Calculated properties

HSE06 gives the (001) surface of Hf2V2C3 (C2/m) (14.9 Å film) a calculated band gap Eg of 0.00 eV.
HSE06 gives the (11-20) surface of Mg2SeTe (R3m) (10.9 Å film) a calculated band gap Eg of 3.14 eV.
HSE06 gives a neutral Al-on-Ge antisite in Ni4AlGe (Pmc21) (24-atom cell) a density of states within about 0.4 eV of the Fermi energy of 0.332 states/eV per atom.
MACE-MPA-0 (machine-learned potential) predicts that monoclinic Mg₃TlInGa₃ (C2) has an average volume per atom of 22.0 Å³ per atom.
HSE06 gives a tetragonal ordered Ta₀.₁₂₅Nb₀.₈₇₅(100) slab (I4/mmm) (6.9-Å-thick slab) a calculated band gap Eg of 0.00 eV.
r²SCAN predicts that triclinic ordered AgGe₂As₂.₅P₀.₅ (P1) has a volumetric mass density of 5.409 g/cc, a mean nearest-neighbour distance of 2.424 Å, a unit-cell parameter a of 6.904 Å, a cell parameter along the b axis of 6.988 Å, a lattice parameter c of 7.016 Å and a P–neighbour distance averaged over the 4 closest atoms of 2.396 Å.
HSE06 predicts that a slab cut parallel to the (10-11) plane of Na₂Li₂PbSb₂ (about 8 Å thick, orientation given in the ordered crystal's axes, with silver in place of the outermost lithium) has a calculated band gap Eg of 0.64 eV.
r2SCAN+SOC predicts that tetragonal Pd₄Cu₃As (I4/mmm) has a density of states within about 0.4 eV of the Fermi energy of 0.401 states/eV per atom.
HSE06 predicts that an As substitutional on S (AsS) (site 2 of 3) in a sheet of HfPt₂S₃Se₃ (1 out of 9) (remark: doubtful: it includes the strain energy of another functional's geometry) has a substitution energy E_sub of 0.66 eV.
PBEsol gives Tl5In3Zr2Te8 (P1) a Tl₄ZrTe₄–In₄ZrTe₄ mixing energy (C2/m endmembers as reference) of 0.604 meV atom⁻¹.
HSE06 predicts that the (110) surface of Au8Ag3In2 (Cmmm) (7.0 Å film) has a work function of 4.31 eV.
LC-ωPBE predicts that Li2BaCaBi2 (C2/m) has a bulk modulus of 36 GPa.
r2SCAN+D3(BJ)-ATM predicts that a monoclinic ordered Ba₀.₅Ca₀.₅CO₃(010) slab (P2₁/m) (7.8-Å-thick slab) (remark: doubtful: it includes the strain energy of another functional's geometry) has a surface energy per unit area of 0.93 J/m^2.
r²SCAN gives a neutral Rh-site vacancy (VRh) in tetragonal MgY₂Rh (P4/mmm) (32 atoms per supercell) a density of states within about 0.4 eV of the Fermi energy of 0.702 states/eV per atom.
HSE06 gives a neutral Nb-site vacancy (VNb) (next to 12 Nb and 2 Ru) in triclinic Nb₄Ru (P-1) (35 atoms per supercell) a density of states within about 0.4 eV of the Fermi energy of 0.656 states/eV per atom.
PBEsol predicts that Cu2HgSnS2Te2 (Fmm2) has a density of states within about 0.4 eV of the Fermi energy of 0.182 states/eV per atom.
PBEsol gives orthorhombic ordered Ga₀.₄Al₀.₆P₀.₆Sb₀.₄ (Imm2) a harmonic average of the effective mass of holes over crystal directions of 0.332 m₀, an arithmetic mean of the Voigt and Reuss shear moduli of 39.20 GPa, a Young's modulus (Voigt–Reuss–Hill average) of 98.96 GPa, a ν_VRH of 0.262 and a Vickers hardness (empirical model) of 5.919 GPa.
PBEsol predicts that a tetragonal LaCu₂P₂(100) slab (I4/mmm) (3.9-Å-thick slab) (remark: doubtful) has a work function of 3.66 eV.
r²SCAN gives a C substitutional on N (CN) (site 2 of 2) in rhombohedral Hf₅N₄ (R-3m) (1 out of 16) a density of states within about 0.4 eV of the Fermi energy of 0.394 states/eV per atom.
r2SCAN+SOC predicts that an orthorhombic NbPt₃(100) slab (Pmmn) (4.6-Å-thick slab) has a work function of 5.25 eV.
PBEsol predicts that a monoclinic Ti₃TaNb(110) slab (C2/m) (9.6-Å-thick slab) has a surface energy per unit area of 2.25 J/m^2.
r²SCAN predicts that a monoclinic CaAlSiN₃(100) slab (P2₁) (9.8-Å-thick slab) has a surface energy per unit area of 1.64 J/m^2.
HSEsol gives B substituting for As (6-fold site) in As2Se3 (C2/m) (1 in 12) a calculated largest Eg near the Fermi energy of 1.313 eV and a calculated ε(lowest unoccupied) − ε(highest occupied) of 1.313 eV. In the lab, undoped As2Se3 (amorphous) shows an optical gap of 1.76 eV (300 K, liquid quenched).
HISS predicts that the (0001) surface of RhCu3Ga3 (P63/m) (8.2 Å film) has a calculated band gap Eg of 0.00 eV.
PBEsol gives cubic Sr₂TiSnO₆ (Fm-3m) a frequency of the highest optical mode at Γ in the computed cell of 825.6 cm⁻¹.
SOGGA gives a neutral Cu vacancy (site 2 of 3) in CaCu12 (C2/m) (26-atom cell, Ca-rich) (remark: doubtful: it includes the strain energy of another functional's geometry) a ΔEf of 1.12 eV.
vdW-DF2 predicts that orthorhombic Hf₃Ir₃Co₃Al₂In (Imm2) has a density of states within about 0.4 eV of the Fermi energy of 0.432 states/eV per atom, an electron spin polarization in an energy window around EF of 33.89 % and a maximum spin magnetic moment on a single atom of 0.949 μB.
r2SCAN+D3(BJ)-ATM gives Hf substituting for Zn (site 2 of 8) in ZnS (P3m1) (1 in 24) (remark: doubtful: the moment doesn't fit the electron count, so bands are partly filled on this k-mesh) a calculated largest Eg near the Fermi energy of 2.393 eV and a calculated ε(lowest unoccupied) − ε(highest occupied) of 0.000 eV. In experiments on undoped ZnS (sphalerite, F-43m), the band gap is 3.6 eV (at Γ).
r²SCAN gives tetragonal TaCuZn₂ (P4/mmm) an average volume per atom of 14.2 Å³ per atom.
GAM gives a tetragonal CoSn₂(100) slab (I4/mcm) (6.3-Å-thick slab) a work function of 3.99 eV.
r²SCAN gives a rhombohedral Y₄CuZn₂Ga(11-20) slab (R-3m) (9.9-Å-thick slab) a density of states within about 0.2 eV of the Fermi energy of 0.964 states/eV per atom.
HSE06 gives ScTi7In2C4P2 (Aem2) (far pair) (remark: doubtful: it includes the strain energy of another functional's geometry) a binding energy Eb of the defect pair (negative for attraction) of -0.077 eV.